{"compound": "a-In–Ga–Zn–O with cation ratio In:Ga:Zn = 10:1:1", "system": "O atom (bonded to 4 In; 2.52 Å from the defect) at interstitial H (charge -1; as H on metal; nearest metals In at 1.8 Å, Ga at 2.3 Å, In at 2.9 Å, In at 2.9 Å and In at 3.7 Å)", "method": "DFT (r2SCAN)", "remark": "not checked against measurements; a learned potential made the glass; usually not the lowest form at this charge; without the cell's charged background, about 0.2 eV higher per unit of positive charge; with the core hole its sign may differ", "O 1s BE shift (initial state only) vs. mean O BE of the defect-free film [eV]": -0.20, "initial-state ΔBE(O 1s) vs. the same atom without the defect [eV]": -0.52}
{"compound": "amorphous Ga-Zn oxide (Ga:Zn = 1:2)", "system": "O atom (bonded to 2 Ga and 1 Zn; 3.32 Å from the defect) at an O vacancy holding two H (charge +2; as one H on metal and a hydroxyl; the missing O was bonded to 4 Zn; nearest metals Zn at 1.8 Å, Zn at 1.9 Å, Zn at 2.1 Å, Zn at 2.4 Å and Zn at 3.4 Å)", "method": "DFT (r2SCAN)", "remark": "not checked against measurements; a learned potential made the glass; without the cell's charged background, about 0.2 eV higher per unit of positive charge; with the core hole its sign may differ", "O 1s BE shift (initial state only) vs. mean O BE of the defect-free film [eV]": -0.10, "initial-state ΔBE(O 1s) vs. the same atom without the defect [eV]": 0.05}